DFT results

Task: estimate the DFT (r2SCAN) result for a (110) film of zirconium tantalum carbide ZrTaC (thickness ≈ 9 Å, indices referred to the ordered cell).
Answer: mean density of states in a window of roughly ±0.2 eV centred on E_F 0.647 states/eV per atom

Task: estimate the hybrid DFT (HSE06) result for Nb2SnPb3 in Fdd2.
Answer: formation enthalpy 0.02 eV/atom

Q: What does MS-PBEl give for GeNiPdSiTi in Imm2, no. 44 (remark: doubtful: it includes the strain energy of another functional's geometry)?
A: The formation energy referenced to the I4mm phases of TiNi2SiGe and TiPd2SiGe is 21.31 meV/atom.

Q: What does DFT (r2SCAN) give for a Zn_Pt center (next to 2 Al, 4 Pt, 4 Sc and 1 Si) in scandium platinum aluminum silicide Sc2Pt4AlSi in Amm2, no. 38 (1-in-24 replacement)?
A: The mean density of states in a window of roughly ±0.4 eV centred on E_F is 0.297 states/eV per atom.

Task: estimate the DFT (r2SCAN) result for an In_Mg center in intermetallic MgHfNiZn in F-43m, no. 216 (1-in-8 replacement).
Answer: mean density of states in a window of roughly ±0.4 eV centred on E_F 0.449 states/eV per atom

Task: estimate the optB86b-vdW result for a neutral Sb_i center in AlAs2Ga5Sb4 in Pm, no. 6 (24-atom cell, μ_i = μ_i(pure element)) (remark: doubtful: it includes the strain energy of another functional's geometry).
Answer: E_form 2.70 eV

Task: estimate the PBEsol+SOC result for CsCl-type RuV.
Answer: mean density of states in a window of roughly ±0.4 eV centred on E_F 1.631 states/eV per atom

Q: What does hybrid DFT (HSE06) give for a sheet of CrF6Ge2 in P-1, no. 2 (1-layer slab)?
A: The electron effective mass is 1.64 m_0.

Task: estimate the optB86b-vdW result for the (001) surface of Mg2Si in Pnma (4.0 Å film).
Answer: workfunction 3.23 eV

Q: What does DFT (PBEsol) give for the (110) surface of Sr2Si in Pnma (6.4 Å film)?
A: The mean nearest-neighbor separation is 3.002 Å, the vertical distance between the film's topmost and bottommost nuclei is 6.521 Å and the shortest interatomic contact is 2.616 Å.

Q: What does DFT (PBEsol) give for the (11-20) surface of GaAl3BAs5 in R3m (3.9 Å film)?
A: The VBM depth below vacuum is 5.43 eV.

Task: estimate the PBEsol+SOC result for Li2MgCoN2 in R3m (remark: not the ground state).
Answer: mean density of states in a window of roughly ±0.4 eV centred on E_F 0.452 states/eV per atom, maximum spin magnetic moment on a single atom 2.030 Bohr magnetons and magnitude of the largest atomic orbital magnetic moment 0.146 Bohr magnetons

Task: estimate the DFT (r2SCAN) result for a (1 0 0)-oriented surface of lead oxide PbO2 in Pnma, no. 62 (8.1-Å-thick slab).
Answer: E_vac − E_CBM 6.98 eV

Q: What does r2SCAN+D3(BJ)-ATM give for an As_Ge center in Ge2Si8TaW4 in I4/mmm, no. 139 (12.5% As-doped)?
A: The mean density of states in a window of roughly ±0.4 eV centred on E_F is 0.171 states/eV per atom.

Task: estimate the DFT-LDA result for a Li_Pt center in potassium platinum hydride K3PtH5 in P4/mbm, no. 127 (1-in-4 replacement).
Answer: total magnetic moment per cell 1 Bohr magnetons and maximum spin magnetic moment on a single atom 0.063 Bohr magnetons

Q: What does DFT (r2SCAN) give for the (110) surface of RhPt3 in P4/mmm (3.9 Å film)?
A: The mean nearest-neighbor separation is 2.643 Å, the vertical distance between the film's topmost and bottommost nuclei is 1.926 Å and the shortest interatomic contact is 2.584 Å.

Q: What does DFT-LDA give for intermetallic Li8SrCaBi4 in P2/m, no. 10 (remark: doubtful)?
A: The electron effective mass is 0.32 m_0.

Q: What does hybrid DFT (HSE06) give for the (1 0 0) intermetallic Mg5In surface in Amm2, no. 38 (6.5-Å-thick slab) (remark: doubtful: it includes the strain energy of another functional's geometry)?
A: The surface energy γ is 0.72 J/m^2.

Q: What does DFT (r2SCAN) give for the (1 0 0) BaF4H2O2Te surface in Pmn2_1, no. 31 (12.3-Å-thick slab)?
A: The surface energy γ is 0.22 J/m^2.

Task: estimate the N12 result for a neutral Sn interstitial in PbTi2SnO6 in Amm2 (30-atom cell).
Answer: calculated largest E_g near the Fermi energy 0.594 eV and calculated energy gap between occupied and unoccupied states 0.175 eV

Q: What does DFT (PBEsol) give for a (1 0 0)-oriented surface of zirconium vanadium selenide ZrVSe4 in P2_1, no. 4 (11.1-Å-thick slab)?
A: The mean nearest-neighbor separation is 2.553 Å, the vertical distance between the film's topmost and bottommost nuclei is 9.417 Å and the shortest interatomic contact is 2.481 Å.

Q: What does DFT (PBEsol) give for the (0001) intermetallic TiMo4 surface in R-3m, no. 166 (9.1-Å-thick slab)?
A: The mean density of states in a window of roughly ±0.2 eV centred on E_F is 0.787 states/eV per atom.

Q: What does TM give for the (11-20) CaHSbZn surface in R-3m, no. 166 (4.3-Å-thick slab) (remark: doubtful: it includes the strain energy of another functional's geometry)?
A: The surface energy γ is 0.54 J/m^2.

Task: estimate the WC result for a neutral Va_Ta center in barium scandium tantalum oxide Ba3ScTa2O9 in P-3m1, no. 164 (30-atom cell, μ_i = μ_i(pure element)) (remark: doubtful: it includes the strain energy of another functional's geometry).
Answer: E_form 11.89 eV